Simulation summary

- gas-phase reaction MoO2Br2 + Si(NH2)4 → MoO2(NHSi(NH2)3)Br + HBr, second reactant: a molecular model of an amino group; surface modeled: silicon nitride: PBE0-D3(BJ)//ωB97X-D3(BJ) (remark: not checked against measurements; the pair has a much lower bound form, so the molecule may stay on the site instead; the new group bends back onto the metal, which a surface may not allow) reaction enthalpy ΔHr (298 K) 7.5 kJ/mol
- breakdown of Al(CH3)3* into Al(CH3)2* and CH3* on an Mo(110) surface carrying a preadsorbed F layer of 7.1 atoms per nm², cell cross-section 1.12 nm^2: harmonic transition-state theory on RPBE//rev-vdW-DF2 (remark: the layer rearranges into a higher form than its reference, and a lower one may exist; no saddle, as the path falls straight to the products; may be too fast, as any rise to the separated fragments isn't counted; the reactant is unbound in this method, so this means little) log10(kf/s⁻¹) at 200 °C 12.5, log10(kf/s⁻¹) at 300 °C 12.7, log10(kf/s⁻¹) at 400 °C 12.8
- pair of neutral Zr and Au atoms in vacuum, lowest-energy electronic solution found, head-on encounter, energy as ECM: scalar-relativistic LDA (remark: not checked against measurements) minimum approach distance at an energy of 1 eV 1.871 Å, minimum approach distance at an energy of 3 eV 1.802 Å, minimum approach distance at an energy of 10 eV 1.649 Å, minimum approach distance at an energy of 30 eV 1.447 Å, minimum approach distance at an energy of 100 eV 1.193 Å, minimum approach distance at an energy of 300 eV 0.962 Å
- initially bare W(110), then modified (added O: 7.1 per nm²), recoil ejection of O from the surface, kick along the outward normal to the O atom, which has 3 O-W bonds to the surface and is outermost, 0.85 nm² cell at 0 K, one trajectory after a recoil of 7.773 eV: r²SCAN molecular dynamics max. O restoring force 5.62 eV/Å, outward normal displacement of O at peak force 0.71 Å, polar emission angle as the O comes clear of the surface 11 degrees, tangential kinetic energy of the oxygen atom as it breaks free of the surface 0.02 eV, slab kinetic energy at the moment of O escape 0.16 eV, largest displacement of any substrate atom when the oxygen atom breaks free of the surface 0.14 Å
- the reaction SiClF* → SiF* + Cl* on Si-terminated IrSi(011) (axes b < a < c): rev-vdW-DF2 (remark: this method missed its lab check) activation energy from the adsorbed reactant 0.44 eV
- a-InGaZnO4 cooled at a rate of 270 × 10¹² K/s, O atom (neighbours Zn at 1.92 Å (which has 3 O), Zn at 1.93 Å (4 O), Zn at 1.94 Å (5 O), Zn at 2.19 Å (5 O); 3.39 Å from the defect) at an O vacancy (charge +1; the missing O was bonded to 1 In, 1 Ga and 2 Zn; nearest metals Ga at 1.6 Å, Zn at 2.1 Å, In at 2.3 Å, Zn at 2.7 Å and Ga at 3.4 Å): r²SCAN (remark: not checked against measurements; a learned potential made the glass; the structure isn't a minimum in HSE06; this form is never the stable one in HSE06) one-third of the trace of the ¹⁷O hyperfine tensor -26.8 MHz, ¹⁷O hyperfine principal value (smallest in magnitude) -16.9 MHz, oxygen-17 principal hyperfine parameter A of intermediate magnitude -17.0 MHz, ¹⁷O hyperfine principal value (largest in magnitude) -46.7 MHz
- reaction NH* + O* → OH* + N* on Ni/Si-terminated NiSi(010) (axes b < a < c): rev-vdW-DF2 (remark: not checked against measurements) reaction energy for separately adsorbed reactants and products 0.65 eV
- the gas-phase dissociative electron attachment e⁻ + SiHFCl → SiHCl + F⁻: r²SCAN-D4//ωB97X-D3(BJ) (remark: not checked against measurements) thermodynamic threshold (T = 0 K) 2.11 eV
- cubic BAs in F-43m, Ge on B's site, with the pure elements as reservoirs: rev-vdW-DF2 with HSE06 band edges (remark: not checked against measurements) formation energy for EF in the middle of the band gap 2.25 eV, equilibrium charge state for a mid-gap Fermi level 1 e
- gas-phase oxidative addition Rh(C2H4)2(acac) + H2 → RhH2(C2H4)2(acac), acac: acetylacetonate: PW6B95-D3(BJ)//ωB97X-D3(BJ) (remark: the same calculation in ωB97M-V missed its lab check on transition metals' reaction enthalpies) reaction enthalpy ΔHr (298 K) 43.7 kJ/mol
- Ga2O3 in the amorphous phase, O atom (bonded to 3 Ga; 3.27 Å from the defect) at an O vacancy (charge +2; the missing O was bonded to 4 Ga; nearest metals Ga at 2.1 Å, Ga at 2.2 Å, Ga at 2.3 Å, Ga at 2.4 Å and Ga at 3.3 Å): LAK on r²SCAN geometries (remark: such values missed their lab check; a learned potential made the glass) ¹⁷O quadrupole coupling C_Q (eQV_zz/h) 4.96 MHz
- SnS-structured monolayer SnTe, biaxial strain of -4%, optimized from a polar starting geometry: r²SCAN (remark: not checked against measurements) in-plane 2D stress along armchair (negative if compressive) -2.10 N/m, zigzag 2D stress σ_zig (positive = tensile) -2.99 N/m
- bare TiN(100) versus amorphous Al2O3 with 7.2 OH per nm², initial uptake of Mo(C6H6)2 after the inhibitor aniline (100 Pa; a layer with a one-molecule gap in each cell wherever it stays), precursor at 10 Pa: transition-state theory on r²SCAN+rVV10 (no better than guessing on published processes) (remark: this method missed its lab check on sticking probabilities; first steps on ideal surfaces, not a film's selectivity; one patch of a glass that a learned potential made; the slab has a lower form; this approach missed its lab check on selectivity; uptake on TiN(100) is rough) log10 of the uptake rate on TiN(100) over that on Al2O3 at 150 °C 7.4
- Cu in Fm-3m, free-standing 1.27 nm diameter [111] nanowire, 69 atoms per repeat: r²SCAN (remark: this method missed its lab check on elements' work functions) WF 4.31 eV
- a regular As-As bond near the interface of Al2O3 on As-terminated In0.5Ga0.5As(001), 1.2 Å into the In0.5Ga0.5As from interface 1, the upper As-terminated (001) face of In0.5Ga0.5As against Al2O3, total charge 0, reaction: among the atoms of As-As + HF, a step that breaks As-As, Al-O and F-H and forms As-As, As-H, Al-F and Al-F: HSE (remark: one path at one site in one model; an end point may not be fully relaxed; not checked against measurements) total-energy change from initial to final state -1.49 eV
- uncovered MgO (100) crystal face, etch step CH2F2(g) → CH2F (on 1 Mg and 1 O) + F (on 1 Mg) (CH2F2 breaking its C-F bond), supercell cross-section 1.41 nm²: r²SCAN+rVV10 ΔZPE‡ (relative to the adsorbed state) -0.06 eV, zero-point correction to the barrier measured from the separated reactants -0.03 eV, ZPE correction to E_ads (before reaction) 0.03 eV, ZPE correction to ΔE_rxn (product relative to separated reactants) 0.03 eV